Calculated properties

r2SCAN with HSE06 band edges run on crystalline Mo₃Ag in contact with HfSiO₄, with 2 O/nm² at the interface (remark: a learned potential made the glass; doubtful) finished: hole barrier = 4.06 eV
HSE06+SOC run on interface of CdMgS (Cd fraction 0.125) with HgMgS (Hg fraction 0.25) (substrate: GaAs(001)) finished: electron barrier from the first layer into the second = -0.724 eV, hole barrier from the first layer into the second = -0.446 eV, calculated first layer's gap = 4.050 eV, calculated second layer's gap = 2.880 eV